{"compound": "SiH adsorbed on Rh(100)", "system": "1.16 nm² cell", "method": "optB88-vdW//rev-vdW-DF2", "mean formation energy per adsorbate (0.9 per nm², against SiH4(g) and H2(g)) [eV]": -2.41, "mean formation energy per adsorbate (5.2 per nm², against SiH4(g) and H2(g)) [eV]": -2.51, "mean formation energy per adsorbate (7.7 per nm², against SiH4(g) and H2(g)) [eV]": -2.46, "mean formation energy per adsorbate (10.3 per nm², against SiH4(g) and H2(g)) [eV]": -2.26, "mean formation energy per adsorbate (12.0 per nm², against SiH4(g) and H2(g)) [eV]": -2.03, "mean formation energy per adsorbate (13.8 per nm², against SiH4(g) and H2(g)) [eV]": -1.79}